DFT results

Calculations on the reaction HfCp(NMe2)3 → C11H22HfN3* + H* (by C-H scission; HfCp(NMe2)3 = (cyclopentadienyl)tris(dimethylamido)hafnium) at a full inhibitor layer of iodoethane (bound by EtI → C2H5* + I*; 2.7 per nm²), less one molecule per cell, on bare Cu(111) (1.48 nm² cell) with r2SCAN+rVV10 yield a Bader charge on the reacting Cu atom in the transition state of 0.06 e, a Bader charge on the reacting C atom in the transition state of 0.56 e and a Bader charge on the reacting H atom in the transition state of -0.24 e.

With r2SCAN+rVV10, we obtain for the reaction Hf(OiPr)4 → Hf(OiPr)3* + OiPr* (with further changes of bonds; Hf(OiPr)4 = tetraisopropoxohafnium) on Cu$_2$O(100) with 5.6 bridging OH per 100 Å² (model for the native oxide on copper) (1.43 nm² of surface per supercell) (remark: crowded by its periodic images) a Bader charge on the reacting Cu atom in the transition state of 0.60 e and a Bader charge on the reacting Hf atom in the transition state of 2.62 e.